compound; case; method; remark; IAO-derived net atomic charge q(Zn) in the ground state [e]
a-Al₂O₃-coated a-InGaZn₄O₇; "Zn atom (bonded to 4 O at 1.94 to 2.05 Å; 2.8 Å into the amorphous InGaZn4O7 from the interface) in a stack"; HSE06 hybrid DFT; one small model of the interface; 1.48
a-HfO₂-coated a-InGaZn₄O₇; "Zn atom (bonded to 4 O at 1.97 to 2.07 Å; 6.1 Å into the amorphous InGaZn4O7 from the interface) in a stack"; HSE06 hybrid DFT; one small model of the interface; 1.50
a-SiO₂-coated a-InGaZnO₄; "Zn atom (bonded to 4 O at 1.94 to 2.00 Å; 4.1 Å from the defect's centre; 3.1 Å into the amorphous InGaZnO4 from the interface) at a Ga vacancy with added H (charge -2; 2.9 Å into the amorphous InGaZnO4 from the interface) in a stack"; HSE06 hybrid DFT; "one small model of the interface; includes a wider rearrangement of the stack"; 1.52